Computed values

KLiZnS$_{2}$ (space group I-4m2)
functional: derived from G0W0 with the Bethe-Salpeter equation (from r²SCAN)
computed absolute offset of the optical energy gap from 3.9 eV: 0.27 eV